Computed values

(010)-oriented Cu6Pd5Pt surface [Cmmm, #65], film thickness 18.9 Å
functional: PBEsol
remark: doubtful
D(E) averaged from about 0.2 eV below to about 0.2 eV above EF: 1.112 states/eV per atom